Calculated properties

We ran r2SCAN on FeNi3Rh2 (space group C2/m) and found that its mean Bader basin volume (Fe) is 10.3 Å³, its mean Bader basin volume (Ni) is 11.1 Å³ and its mean Bader basin volume (Rh) is 14.6 Å³. We ran r2SCAN on Y2IrSi2 (space group P4/mbm) and found that its mean Bader basin volume (Y) is 15.1 Å³, its mean Bader basin volume (Ir) is 26.7 Å³ and its mean Bader basin volume (Si) is 18.8 Å³. When HfNbPt4 (space group C2/m) is calculated with r2SCAN, the mean Bader basin volume (Hf) is 11.8 Å³, the mean Bader basin volume (Nb) is 11.9 Å³ and the mean Bader basin volume (Pt) is 19.1 Å³. When Ti2PtGa (space group P4/mmm) is calculated with r2SCAN, the mean Bader basin volume (Ti) is 10.8 Å³, the mean Bader basin volume (Pt) is 23.4 Å³ and the mean Bader basin volume (Ga) is 18.3 Å³. When Nb4Co5As5 (space group I-4) is calculated with r2SCAN, the mean Bader basin volume (Nb) is 13.7 Å³, the mean Bader basin volume (Co) is 13.0 Å³ and the mean Bader basin volume (As) is 20.4 Å³. When Ba2Ir2In (space group C2/c) is calculated with r2SCAN, the mean Bader basin volume (Ba) is 26.6 Å³, the mean Bader basin volume (Ir) is 28.8 Å³ and the mean Bader basin volume (In) is 25.1 Å³. When CaZrP2 (space group R-3m) is calculated with r2SCAN, the mean Bader basin volume (Ca) is 13.2 Å³, the mean Bader basin volume (Zr) is 13.6 Å³ and the mean Bader basin volume (P) is 29.2 Å³. When MgNb4Rh5 (space group P4/mmm) is calculated with r2SCAN, the mean Bader basin volume (Mg) is 5.2 Å³, the mean Bader basin volume (Nb) is 13.5 Å³ and the mean Bader basin volume (Rh) is 19.1 Å³. We ran r²SCAN+rVV10 on KCdPdCl6 (space group C2) and found that its mean Bader basin volume (K) is 21.6 Å³, its mean Bader basin volume (Cd) is 16.0 Å³, its mean Bader basin volume (Pd) is 14.0 Å³ and its mean Bader basin volume (Cl) is 31.4 Å³. When Ag5BiCl12 (space group P-1) is calculated with r²SCAN+rVV10, the mean Bader basin volume (Ag) is 17.5 Å³, the mean Bader basin volume (Bi) is 19.9 Å³ and the mean Bader basin volume (Cl) is 28.2 Å³. When Rh4Ir4Pt5 (space group I4/m) is calculated with r2SCAN, the mean Bader basin volume (Rh) is 13.2 Å³, the mean Bader basin volume (Ir) is 14.6 Å³ and the mean Bader basin volume (Pt) is 15.3 Å³. When MgIr2Sn (space group P4/mmm) is calculated with r2SCAN, the mean Bader basin volume (Mg) is 5.0 Å³, the mean Bader basin volume (Ir) is 22.3 Å³ and the mean Bader basin volume (Sn) is 13.7 Å³. When Ca2Pt2Sb (space group C2/c) is calculated with r2SCAN, the mean Bader basin volume (Ca) is 13.7 Å³, the mean Bader basin volume (Pt) is 27.8 Å³ and the mean Bader basin volume (Sb) is 28.6 Å³. When SrMn(PO4)2 (space group P-1) is calculated with r²SCAN+U, the mean Bader basin volume (Sr) is 17.0 Å³, the mean Bader basin volume (Mn) is 7.1 Å³, the mean Bader basin volume (P) is 2.9 Å³ and the mean Bader basin volume (O) is 15.0 Å³. When NbMo2Te4Se2 (space group R3m) is calculated with r²SCAN+rVV10, the mean Bader basin volume (Nb) is 14.1 Å³, the mean Bader basin volume (Mo) is 16.0 Å³, the mean Bader basin volume (Te) is 29.8 Å³ and the mean Bader basin volume (Se) is 27.4 Å³. When VIr2Pt (space group P4/mmm) is calculated with r2SCAN, the mean Bader basin volume (V) is 8.7 Å³, the mean Bader basin volume (Ir) is 15.9 Å³ and the mean Bader basin volume (Pt) is 15.9 Å³. When Pb5S2Br6 (space group C2/m) is calculated with r²SCAN+rVV10, the mean Bader basin volume (Pb) is 25.8 Å³, the mean Bader basin volume (S) is 26.1 Å³ and the mean Bader basin volume (Br) is 37.1 Å³. When MnAu4In (space group P4/mmm) is calculated with r2SCAN, the mean Bader basin volume (Mn) is 11.4 Å³, the mean Bader basin volume (Au) is 20.3 Å³ and the mean Bader basin volume (In) is 15.5 Å³. We ran r²SCAN+U on Mg14AlCrO16 (space group Pmmm) and found that its mean Bader basin volume (Mg) is 4.5 Å³, its mean Bader basin volume (Al) is 3.4 Å³, its mean Bader basin volume (Cr) is 11.5 Å³ and its mean Bader basin volume (O) is 14.0 Å³. We ran r2SCAN on orthorhombic Ni9S8 and found that its mean Bader basin volume (Ni) is 10.7 Å³ and its mean Bader basin volume (S) is 17.7 Å³. When TiNb5Sn2 (space group P-4m2) is calculated with r2SCAN, the mean Bader basin volume (Ti) is 11.9 Å³, the mean Bader basin volume (Nb) is 18.0 Å³ and the mean Bader basin volume (Sn) is 23.2 Å³. When Ra2SrS3 (space group P-3m1) is calculated with r²SCAN+rVV10, the mean Bader basin volume (Ra) is 31.6 Å³, the mean Bader basin volume (Sr) is 20.0 Å³ and the mean Bader basin volume (S) is 37.7 Å³. When CaAl2F8 (space group C2/c) is calculated with r2SCAN, the mean Bader basin volume (Ca) is 11.7 Å³, the mean Bader basin volume (Al) is 3.1 Å³ and the mean Bader basin volume (F) is 14.5 Å³. When K2Ac2Zr3O10 (space group I4/mmm) is calculated with r2SCAN, the mean Bader basin volume (K) is 20.6 Å³, the mean Bader basin volume (Ac) is 21.2 Å³, the mean Bader basin volume (Zr) is 10.1 Å³ and the mean Bader basin volume (O) is 15.1 Å³.